Computed values

formula	system	functional	remark	lower limit of the ALD temperature window (scanned from 50 to 400 °C) [°C]
thermal-mode ALD Ir on Ir(100) (precursor: Ir(CH2CHCH2)(CO)3, co-reactant: O3)	doses: 10 Pa for 2 s then 100 Pa for 10 s, with 5 s purges	a mean-field microkinetic model on r²SCAN+rVV10//rev-vdW-DF2 (worse than guessing on published processes)	this model missed its lab check; the precursor already loosens a ligand as it lands; the model has no sink for the precursor's carbon, so any that stays limits growth	175
EtCpRu(DMPD)/O3/H2 thermal ALD of Ru on Ru(10-15)	doses: 10 Pa for 2 s then 100 Pa for 10 s then 100 Pa for 10 s, with 5 s purges, dmpd: 2,4-dimethylpentadienyl	a mean-field microkinetic model on r²SCAN+rVV10//rev-vdW-DF2 (worse than guessing on published processes)	this model missed its lab check; every site acts as a step edge in the model; the precursor already loosens a ligand as it lands; the model has no sink for the precursor's carbon, so any that stays limits growth	175
ABC-type thermal ALD of Mo on Mo(111) (A = Mo(C6H6)2, B = O3, C = H2)	doses: 10 Pa for 2 s then 100 Pa for 10 s then 100 Pa for 10 s, with 5 s purges	a mean-field microkinetic model on r²SCAN+rVV10//rev-vdW-DF2 (worse than guessing on published processes)	this model missed its lab check; the model has no sink for the precursor's carbon, so any that stays limits growth; saturation is unsure, as dense layers rebuild the surface	350
thermal ALD of nickel on Ni(111) from (η5-cyclopentadienyl)nitrosylnickel, then NH3	doses: 10 Pa for 2 s then 100 Pa for 10 s, with 5 s purges	a mean-field microkinetic model on optB88-vdW//rev-vdW-DF2 (worse than guessing on published processes)	this model missed its lab check; the model has no sink for the precursor's carbon, so any that stays limits growth; saturation is unsure, as dense layers rebuild the surface; near this end, the cycles swing, perhaps falsely, and their mean is taken	350